According to DFT-r2SCAN, Ti₆ZnAl (#225) has a largest atomic magnetic moment of 0.58 Bohr magnetons, a saturation magnetization of 0.00 T, a magnitude of the spin polarisation P at the Fermi energy of 0.00 % and a lowest energy among non-FM spin configurations, referenced to FM of -12 meV per magnetic atom.
According to DFT-PBEsol, Sc₂Hf₄Al₃ (#193) (remark: the magnetic order is undecided) has a largest atomic magnetic moment of 0.07 Bohr magnetons, a saturation magnetization of 0.03 T, a magnitude of the spin polarisation P at the Fermi energy of 5 % and a lowest energy among non-FM spin configurations, referenced to FM of 1 meV per magnetic atom.
At the DFT-r2SCAN level, MnNb₃N₃ (#221) shows a largest atomic magnetic moment of 3.60 Bohr magnetons, a saturation magnetization of 0.58 T, a magnitude of the spin polarisation P at the Fermi energy of 12 % and a lowest energy among non-FM spin configurations, referenced to FM of 77 meV per magnetic atom.
At the DFT-r2SCAN level, Mn4Fe10AlB4 (P-4m2) (remark: the magnetic order is undecided) shows a largest atomic magnetic moment of 2.80 Bohr magnetons, a saturation magnetization of 1.80 T, a magnitude of the spin polarisation P at the Fermi energy of 32 % and a lowest energy among non-FM spin configurations, referenced to FM of 0.0 meV per magnetic atom.
According to DFT-r2SCAN, Mn4Fe8AlB4 (P-4m2) has a largest atomic magnetic moment of 2.83 Bohr magnetons, a saturation magnetization of 1.94 T, a magnitude of the spin polarisation P at the Fermi energy of 21 % and a lowest energy among non-FM spin configurations, referenced to FM of 6 meV per magnetic atom.
According to DFT-r2SCAN, MnFe₆CoRhPt (#99) has a largest atomic magnetic moment of 3.95 Bohr magnetons, a saturation magnetization of 2.23 T, a magnitude of the spin polarisation P at the Fermi energy of 32 % and a lowest energy among non-FM spin configurations, referenced to FM of 9 meV per magnetic atom.
At the DFT-r2SCAN level, Hf₅Ti₂CuAl (#65) shows a largest atomic magnetic moment of 0.68 Bohr magnetons, a saturation magnetization of 0.00 T, a magnitude of the spin polarisation P at the Fermi energy of 0.00 % and a lowest energy among non-FM spin configurations, referenced to FM of -24 meV per magnetic atom.